{"compound": "α-Y2NCl3", "system": "Br at the Cl position (BrCl) (3-fold site), 1 in every 12 substituted", "method": "MACE-MPA-0 (machine-learned potential)", "substitutional energy [eV]": 0.53}